{"formula": "gallium mononitride", "case": "vanadium replacing Ga, best-case growth conditions for incorporation, μ_V = -1.41 eV and μ_Ga = 0 eV with the elemental standard states as zero", "xc": "r2SCAN with HSE06 band edges", "remark": "not checked against measurements", "ΔE_f(q = +2) with the Fermi energy at the VBM [eV]": -2.00, "ΔE_f(q = +1) with the Fermi energy at the VBM [eV]": -0.62, "ΔE_f(q = 0) with the Fermi energy at the VBM [eV]": 1.37, "formation energy with the Fermi level at midgap [eV]": 0.99}
{"formula": "α-gallium sesquioxide", "case": "Pb replacing Ga, best-case growth conditions for incorporation, μ_Pb = -1.47 eV and μ_Ga = -3.53 eV with the elemental standard states as zero", "xc": "r2SCAN with HSE06 band edges", "remark": "not checked against measurements", "ΔE_f(q = +1) with the Fermi energy at the VBM [eV]": -0.86, "ΔE_f(q = 0) with the Fermi energy at the VBM [eV]": 2.72, "ΔE_f(q = -1) with the Fermi energy at the VBM [eV]": 6.35, "formation energy with the Fermi level at midgap [eV]": 1.46}
{"formula": "α-tin(II) oxide", "case": "Ag replacing Sn, best-case growth conditions for incorporation, μ_Ag = 0 eV and μ_Sn = 0 eV with the elemental standard states as zero", "xc": "r2SCAN+rVV10 with HSE06 band edges", "remark": "an unsure finite-size correction; not converged with the cell's size; the defect may not keep this charge in a larger cell; not checked against measurements", "ΔE_f(q = -2) with the Fermi energy at the VBM [eV]": 2.76}
{"formula": "tungstia", "sg": "P2₁/c", "case": "Y replacing W, best-case growth conditions for incorporation, μ_Y = -8.69 eV and μ_W = -5.96 eV with the elemental standard states as zero", "xc": "r2SCAN with HSE06 band edges", "remark": "not checked against measurements", "ΔE_f(q = -3) with the Fermi energy at the VBM [eV]": 9.53, "formation energy with the Fermi level at midgap [eV]": 4.87}
{"formula": "zirconium(IV) oxide", "sg": "Pca2₁", "case": "Au replacing Zr, best-case growth conditions for incorporation, μ_Au = 0 eV and μ_Zr = -8.99 eV with the elemental standard states as zero", "xc": "r2SCAN with HSE06 band edges", "remark": "not checked against measurements", "ΔE_f(q = +1) with the Fermi energy at the VBM [eV]": 2.15, "ΔE_f(q = 0) with the Fermi energy at the VBM [eV]": 3.55, "ΔE_f(q = -1) with the Fermi energy at the VBM [eV]": 5.13, "ΔE_f(q = -2) with the Fermi energy at the VBM [eV]": 8.12, "ΔE_f(q = -3) with the Fermi energy at the VBM [eV]": 11.48, "formation energy with the Fermi level at midgap [eV]": 2.39}
{"formula": "rutile tin(IV) oxide", "case": "Si replacing Sn, best-case growth conditions for incorporation, μ_Si = -3.45 eV and μ_Sn = 0 eV with the elemental standard states as zero", "xc": "r2SCAN with HSE06 band edges + a polaron self-interaction correction", "remark": "not checked against measurements", "ΔE_f(q = +1) with the Fermi energy at the VBM [eV]": 1.12}
{"formula": "bixbyite In2O3", "sg": "Ia-3", "case": "interstitial Li, in the growth that favours it most, with chemical potentials relative to the elements of -1.64 eV for Li", "xc": "r2SCAN with HSE06 band edges", "remark": "a lower state may be missing; not checked against measurements", "ΔE_f(q = +1) with the Fermi energy at the VBM [eV]": -2.13, "formation energy with the Fermi level at midgap [eV]": -0.82}
{"formula": "β-trisilicon tetranitride", "case": "H replacing N, at the 2c position, 3 × Si at ⟨d⟩ = 1.73 Å, under the growth limit most favourable to the dopant (Δμ_H = -0.71 eV, Δμ_N = -2.23 eV, zero = pure element)", "xc": "r2SCAN with HSE06 band edges", "remark": "not checked against measurements", "ΔE_f(q = +2) with the Fermi energy at the VBM [eV]": -0.26, "ΔE_f(q = +1) with the Fermi energy at the VBM [eV]": 2.00, "ΔE_f(q = 0) with the Fermi energy at the VBM [eV]": 3.95, "ΔE_f(q = -1) with the Fermi energy at the VBM [eV]": 8.57, "ΔE_f(q = -2) with the Fermi energy at the VBM [eV]": 12.87, "formation energy with the Fermi level at midgap [eV]": 3.95}
{"formula": "o-hafnium(IV) oxide", "sg": "Pca2₁", "case": "K at an interstitial site, dopant-favourable growth limit, μ_K − μ_K(elemental) = 0 eV", "xc": "r2SCAN with HSE06 band edges + a polaron self-interaction correction", "remark": "a lower state may be missing; not checked against measurements", "ΔE_f(q = 0) with the Fermi energy at the VBM [eV]": 7.65}
{"formula": "zinc-blende GeSi", "case": "Cr at an interstitial site, dopant-favourable growth limit, μ_Cr − μ_Cr(elemental) = -0.79 eV", "xc": "r2SCAN with HSE06 band edges", "remark": "a lower state may be missing; not checked against measurements", "ΔE_f(q = +1) with the Fermi energy at the VBM [eV]": 2.23, "ΔE_f(q = 0) with the Fermi energy at the VBM [eV]": 3.16, "ΔE_f(q = -1) with the Fermi energy at the VBM [eV]": 4.36, "formation energy with the Fermi level at midgap [eV]": 2.78}
{"formula": "diamond cubic Si", "sg": "Fd-3m", "case": "interstitial Ti, in the growth that favours it most, with chemical potentials relative to the elements of -1.66 eV for Ti", "xc": "r2SCAN with HSE06 band edges", "remark": "a lower state may be missing", "ΔE_f(q = +2) with the Fermi energy at the VBM [eV]": 2.01, "ΔE_f(q = +1) with the Fermi energy at the VBM [eV]": 2.17, "ΔE_f(q = 0) with the Fermi energy at the VBM [eV]": 3.08, "ΔE_f(q = -1) with the Fermi energy at the VBM [eV]": 4.30, "ΔE_f(q = -2) with the Fermi energy at the VBM [eV]": 5.94, "formation energy with the Fermi level at midgap [eV]": 2.74}
{"formula": "tungstenite (tungsten(IV) sulfide)", "sg": "P6₃/mmc", "case": "Ti at an interstitial site, dopant-favourable growth limit, μ_Ti − μ_Ti(elemental) = -2.13 eV", "xc": "r2SCAN+rVV10 with HSE06 band edges", "remark": "a lower state may be missing; an unsure finite-size correction; not checked against measurements", "ΔE_f(q = +4) with the Fermi energy at the VBM [eV]": 2.88}